DFT results

Formula	Space group	Theory	Remark	Formation energy [eV per atom]
orthorhombic Ti3Mo5N8	Pmm2	PET-MAD-S 1.6 (machine-learned potential)	-	-1.04
NiFe	Pm-3m	PBE	-	0.08
tetragonal La2NiVO6	P4/mmm	PBE	-	-2.58
tetragonal MgSn5O6	P4mm	PBE+D3(BJ)	-	-1.51
rhombohedral lead nickel vanadate	R-3	PBE+U	-	-1.91
HgZn2Te3	P3m1	PBE+D3(BJ)	doubtful: it includes the strain energy of another functional's geometry	-0.27
Zn4CBr4	I4/mmm	PBE	-	0.02
trigonal zinc silicon nitride	P3m1	WC	-	-0.59
LaInPb	I41md	SevenNet-0 (machine-learned potential)	-	-0.41
tetragonal HfCoPt6	P4/mmm	PBEsol	-	-0.55
Zr2CS MAX phase	P63/mmc	PBEsol	-	-1.52
PbSi3CGe3	Pmm2	AM05	doubtful: it includes the strain energy of another functional's geometry	0.32
Na2AuAlCl6	P4/mmm	PBEsol	-	-1.20
CoAg	P4/mmm	SCAN	doubtful: it includes the strain energy of another functional's geometry	0.39
hexagonal CeNiPdAl3	P63/mmc	PET-OMat-S (machine-learned potential)	-	-0.69
rhombohedral InGaO3	R32	PBE	-	-1.59